{"formula": "low-density a-InGaZnO₄ model with ρ = 4.75 g·cm⁻³", "case": "Zn atom (bonded to 4 O; 3.98 Å from the defect) at an O vacancy (charge 0; the missing O was bonded to 1 In, 1 Ga and 1 Zn; nearest metals In at 1.6 Å, Ga at 1.7 Å, Zn at 1.8 Å, In at 3.7 Å and Zn at 4.0 Å)", "xc": "r²SCAN", "remark": "not checked against measurements; a learned potential made the glass; with the core hole its sign may differ", "initial-state Zn 1s binding-energy shift (relative to its element's mean in the defect-free film) [eV]": 0.07, "initial-state Zn 1s binding-energy shift (relative to the same atom without the defect) [eV]": -0.04}